Calculated properties

| Compound | Symmetry | Case | Functional | Remark | Highest-frequency Γ mode without LO–TO splitting [cm-1] |
|---|---|---|---|---|---|
| Cl7RbSc2 | No. 65 | biaxial ε∥ = -3%, (001) plane | r2SCAN+D3(BJ) | without LO-TO splitting | 352 |